Calculated properties

[r2SCAN] AlBiO3 [Pmc21, orthorhombic]: electronic contribution to the dielectric constant = 5.07, ε_ionic = 39.8, index of refraction (n) = 2.25, linear birefringence = 0.197, R (below E_g) = 0.148, optical polarizability = 8.04 Å³ per formula unit
[HSE06] V2Y2O7 [P-1, triclinic]: electronic contribution to the dielectric constant = 4.41, index of refraction (n) = 2.10, linear birefringence = 0.521, R (below E_g) = 0.126, optical polarizability = 20.3 Å³ per formula unit
[PBEsol+U] CaCuO2 [Cmmm]: electronic contribution to the dielectric constant = 7.28, ε_ionic = 10.3, index of refraction (n) = 2.70, linear birefringence = 0.953, R (below E_g) = 0.211, optical polarizability = 7.53 Å³ per formula unit
[HSE06] delafossite CuSmO2: electronic contribution to the dielectric constant = 4.10, index of refraction (n) = 2.02, linear birefringence = 0.136, R (below E_g) = 0.115, optical polarizability = 7.99 Å³ per formula unit
[r2SCAN+U and HSE06] NbCrCa2O6 [I4/m, tetragonal] (remark: has imaginary modes): electronic contribution to the dielectric constant = 4.68, index of refraction (n) = 2.16, linear birefringence = 0.026, R (below E_g) = 0.135, optical polarizability = 15.2 Å³ per formula unit, maximum polar LO phonon wavenumber = 836 1/cm
[r2SCAN and r2SCAN+rVV10] BaAg2SiTe3S [Cm]: electronic contribution to the dielectric constant = 7.54, index of refraction (n) = 2.75, linear birefringence = 0.293, R (below E_g) = 0.217, optical polarizability = 38.6 Å³ per formula unit, maximum polar LO phonon wavenumber = 520 1/cm
[r2SCAN] Mg7Ba6H26 [Immm, orthorhombic]: electronic contribution to the dielectric constant = 4.11, ε_ionic = 9.72, index of refraction (n) = 2.03, linear birefringence = 0.023, R (below E_g) = 0.115, optical polarizability = 62.3 Å³ per formula unit
[HSE06] Cu2Na2Si4O11 [P-1, triclinic]: electronic contribution to the dielectric constant = 2.42, index of refraction (n) = 1.55, linear birefringence = 0.094, R (below E_g) = 0.047, optical polarizability = 20.1 Å³ per formula unit
[HSE06] BaMn2O9P2 [C2, monoclinic]: electronic contribution to the dielectric constant = 3.17, index of refraction (n) = 1.78, linear birefringence = 0.147, R (below E_g) = 0.079, optical polarizability = 18.7 Å³ per formula unit
[HSE06] CuBa2TeO6 [P-1, triclinic]: electronic contribution to the dielectric constant = 3.92, index of refraction (n) = 1.98, linear birefringence = 0.087, R (below E_g) = 0.108, optical polarizability = 16.7 Å³ per formula unit
[r2SCAN] RbLu(SO4)2 [P2/c]: electronic contribution to the dielectric constant = 2.57, ε_ionic = 3.90, index of refraction (n) = 1.60, linear birefringence = 0.075, R (below E_g) = 0.054, optical polarizability = 13.9 Å³ per formula unit
[HSE06] TaRhO4 [I41md, tetragonal]: electronic contribution to the dielectric constant = 6.05, index of refraction (n) = 2.46, linear birefringence = 0.136, R (below E_g) = 0.178, optical polarizability = 10.1 Å³ per formula unit